Computed values

Compound  Space group  Case  Theory  Result
Pd2Ca2Sb  C2/c  (0 0 1) slab, terminated by half a plane of Sb over Ca  r²SCAN  outward relaxation of surface Sb atoms relative to the slab center -0.03 Å
TiNiSi-type SnPtLa  -  (1 0 1) slab, terminated by La over LaPt  r²SCAN  outward relaxation of surface La atoms relative to the slab center -0.19 Å